Calculated properties

EAM (force field) run on Fe2Pt3Pd7 intermetallic in C2/m, +1.8% shear, axes [010] and [100] finished: strain energy per atom = 1.078 meV atom⁻¹, shear component of the stress tensor = 1.360 GPa
PET-OMat-S (machine-learned potential) run on Li2RbSeTeTl in Pm, under biaxial strain of -1.5% in the (001) plane finished: strain energy per atom = 1.424 meV atom⁻¹, mean in-plane normal stress in the tension-positive convention = -0.551 GPa
PET-OMat-S (machine-learned potential) run on platinum nickel germanide PtNi2Ge4 in R-3m, under biaxial strain of +2.4% in the (0001) plane finished: strain energy per atom = 13.00 meV atom⁻¹, mean in-plane normal stress in the tension-positive convention = 5.217 GPa
Stillinger-Weber (force field) run on Cd2ZnS2Te in P3m1, +0.75% uniaxial strain along [1-100] finished: strain energy per atom = 0.405 meV atom⁻¹, uniaxial stress (tension positive) = 0.665 GPa
r2SCAN+D3(BJ) run on C8H10N2O6 in P1, uniaxial strain ∥ [100]: +2.4% finished: strain energy per atom = 0.271 meV atom⁻¹, uniaxial stress (tension positive) = 0.410 GPa
DFT (PBEsol) run on Ruddlesden–Popper Sr3V2O7 in I4/mmm, +1.2% uniaxial strain along [100] (remark: doubtful) finished: strain energy per atom = 1.314 meV atom⁻¹, uniaxial stress (tension positive) = 2.823 GPa
PET-OMat-S (machine-learned potential) run on Nb4Al3 intermetallic in I4/mmm, under biaxial strain of +3% in the (001) plane finished: strain energy per atom = 22.28 meV atom⁻¹, mean in-plane normal stress in the tension-positive convention = 6.672 GPa
PET-OMat-S (machine-learned potential) run on calcium titanium oxide CaTi2O4 in Cmcm, +4.5% shear, axes [100] and [001] finished: strain energy per atom = 6.178 meV atom⁻¹, shear component of the stress tensor = 3.853 GPa
MACE-MPA-0+D3(BJ) (machine-learned potential) run on β-gallium selenide in P63/mmc, +2% [11-20] uniaxial strain, lateral dimensions fixed finished: strain energy per atom = 2.700 meV atom⁻¹, uniaxial stress (tension positive) = 1.701 GPa
DFT (PBEsol) run on Ag5SbS4 in C2/m, +1% uniaxial strain along [100] finished: strain energy per atom = 0.406 meV atom⁻¹, uniaxial stress (tension positive) = 0.673 GPa
SevenNet-0 (machine-learned potential) run on ilmenite-type manganese metagermanate in R-3, under biaxial strain of -1.5% in the (0001) plane, other dimensions fixed finished: strain energy per atom = 6.808 meV atom⁻¹, mean in-plane normal stress in the tension-positive convention = -6.836 GPa
PET-OMat-S (machine-learned potential) run on CrCo2 intermetallic in Cmcm, under biaxial strain of -2% in the (001) plane finished: strain energy per atom = 12.99 meV atom⁻¹, mean in-plane normal stress in the tension-positive convention = -10.42 GPa
PET-OMat-S (machine-learned potential) run on Co4NiAl3 intermetallic in P4mm, +3.38% shear, axes [001] and [100] finished: strain energy per atom = 5.017 meV atom⁻¹, shear component of the stress tensor = 3.966 GPa
PET-OMat-S (machine-learned potential) run on CoPdNi4 intermetallic in C2/m, uniaxial strain ∥ [100]: +1.5% finished: strain energy per atom = 1.158 meV atom⁻¹, uniaxial stress (tension positive) = 2.162 GPa
DFT-LDA run on NiAs-type barium oxide in P63/mmc, under biaxial strain of -3% in the (10-10) plane finished: strain energy per atom = 16.56 meV atom⁻¹, mean in-plane normal stress in the tension-positive convention = -4.641 GPa
DFT (PBEsol) run on VTi2Si2C5 in P3m1, +3% biaxial strain in the (11-20) plane (remark: doubtful) finished: strain energy per atom = 21.74 meV atom⁻¹
rigid-ion Morse (force field) run on barium strontium titanium oxide Ba2SrTi3O9 in Cm, +4.5% shear, axes [001] and [100] (remark: doubtful) finished: strain energy per atom = 10.15 meV atom⁻¹, shear component of the stress tensor = 5.748 GPa
MACE-MPA-0 (machine-learned potential) run on B3CsS5 in P1, uniaxial strain ∥ [100]: +1.5% finished: strain energy per atom = 0.824 meV atom⁻¹, uniaxial stress (tension positive) = 0.717 GPa
SevenNet-0 (machine-learned potential) run on Sr3Zn4Si2 in C2/m, +0.75% biaxial strain in the (001) plane finished: strain energy per atom = 0.547 meV atom⁻¹, mean in-plane normal stress in the tension-positive convention = 0.464 GPa
r2SCAN+D3(BJ) run on tetradymite-type Bi2SeTe2, uniaxial strain ∥ [11-20]: +1.5% finished: strain energy per atom = 1.304 meV atom⁻¹, uniaxial stress (tension positive) = 0.842 GPa
SevenNet-l3i5 (machine-learned potential) run on FePt6Ni in P4/mmm, +1% biaxial strain in the (001) plane finished: strain energy per atom = 2.212 meV atom⁻¹, mean in-plane normal stress in the tension-positive convention = 2.345 GPa
MACE-MPA-0 (machine-learned potential) run on ferrous pyrophosphate in C2/m, uniaxial strain ∥ [010]: +1% (remark: doubtful: it relaxed to a cell whose proportions differ from the given one's by over 8%) finished: strain energy per atom = 0.348 meV atom⁻¹, uniaxial stress (tension positive) = 0.987 GPa
AM05 run on lithium copper zirconium telluride LiCu3ZrTe4 in P-43m, +2.4% shear, axes [001] and [110] finished: strain energy per atom = 0.530 meV atom⁻¹, shear component of the stress tensor = 0.299 GPa
DFT-LDA run on Cr3Ge in Fm-3m, -1% biaxial strain in the (111) plane (remark: doubtful) finished: strain energy per atom = 3.211 meV atom⁻¹, mean in-plane normal stress in the tension-positive convention = -4.576 GPa